Simulation summary

1. cubic Cu4Ti3Al in Im-3m, No. 229: DFT-PBEsol D(E) averaged from about 0.2 eV below to about 0.2 eV above E_F 0.874 states/eV per atom